Calculated properties

At the r²SCAN+rVV10 level, a Zn-on-Mo substitution in hexagonal molybdenum(IV) telluride (remark: this charge state isn't settled) shows a d_min(Zn–Te), q = +1 of 2.68 Å, a Zn dopant offset from the lattice site at q = +1 of 1.03 Å, a d_min(Zn–Te), q = 0 of 2.68 Å, a Zn dopant offset from the lattice site at q = 0 of 1.06 Å, a d_min(Zn–Te), q = -1 of 2.66 Å and a Zn dopant offset from the lattice site at q = -1 of 0.91 Å.